formula	space group	theory	result
orthorhombic FeGa<sub>2</sub>O<sub>8</sub>Te	Cmmm	r²SCAN+U	calculated VBM–CBM gap 0.00 eV
monoclinic H<sub>3</sub>NRb<sub>2</sub>Sn<sub>2</sub>	P2<sub>1</sub>/c	r²SCAN+rVV10	density-of-states mass of conduction electrons 0.63 mₑ; conduction band effective density of states N<sub>c</sub> at 300 K 1.3e+19 cm⁻³; ΔE to next CB 0.00 eV; effective mass of a hole (m*<sub>h</sub>) 2.0 mₑ; m<sub>h</sub>* (DOS) 3.8 mₑ; valence band effective density of states N<sub>v</sub> at 300 K 1.9e+20 cm⁻³
triclinic FMgMn<sub>5</sub>O<sub>9</sub>	P1	r²SCAN+U	valence band effective density of states N<sub>v</sub> at 300 K 1.7e+21 cm⁻³; energy separation to the next valence band of the same spin 0.11 eV; depth of the opposite-spin valence-band top below the VBM 0.01 eV
rhombohedral Mn<sub>2</sub>O<sub>12</sub>P<sub>3</sub>	R-3	r²SCAN+U	average Bader volume of Mn 6.5 Å^3; average Bader volume of P 2.8 Å^3; average Bader volume of O 14.7 Å^3
Ca<sub>3</sub>Cl<sub>3</sub>P perovskite	-	DFT (r2SCAN)	non-SOC r2SCAN band gap 2.13 eV
orthorhombic CeO<sub>5</sub>V<sub>2</sub>	Cmcm	r²SCAN+U	formation energy from the elements -2.93 eV/atom
trigonal CdCl<sub>6</sub>InRb	P312	r²SCAN+rVV10	density-of-states mass of conduction electrons 0.66 mₑ; conduction band effective density of states N<sub>c</sub> at 300 K 1.3e+19 cm⁻³; ΔE to next CB 1.13 eV; effective mass of a hole (m*<sub>h</sub>) 9.3 mₑ; m<sub>h</sub>* (DOS) 21 mₑ; valence band effective density of states N<sub>v</sub> at 300 K 2.4e+21 cm⁻³
monoclinic O<sub>4</sub>PuSr	C2/m	DFT (r2SCAN)	m(Pu) 1.99 μB
tetragonal CrIr<sub>2</sub>V	P4/mmm	DFT (r2SCAN)	plasma frequency 3.91 eV; r.m.s. Fermi speed 3.61 ×10⁵ m/s; product of resistivity and mean free path 12.9 ×10⁻¹⁶ Ω m²; plasma frequency along the direction where it is lowest 3.77 eV; Drude plasma energy (maximum over directions) 4.19 eV; figure of merit ρλ along the optimal transport axis 12.0 ×10⁻¹⁶ Ω m²
NiTiO3	P1	r²SCAN+U	Ni 3d PDOS per atom integrated over occupied states 8.2; normalized first moment of the occupied Ni 3d projected density of states about the VBM -2.81 eV; Ti 3d PDOS per atom integrated over occupied states 1.9; normalized first moment of the occupied Ti 3d projected density of states about the VBM -3.79 eV; O 2p PDOS per atom integrated over occupied states 5.0; normalized first moment of the occupied O 2p projected density of states about the VBM -3.21 eV
Rb3P2Br9	P-3m1	r²SCAN+rVV10	electric field gradient V<sub>zz</sub> at P -1.92 ×10²¹ V/m²; EFG asymmetry parameter η at the P site 0.00
monoclinic Ag<sub>2</sub>In<sub>2</sub>S<sub>5</sub>Zn	Cm	DFT (r2SCAN)	average Bader volume of Ag 22.4 Å^3; average Bader volume of Zn 13.6 Å^3; average Bader volume of In 18.9 Å^3; average Bader volume of S 27.7 Å^3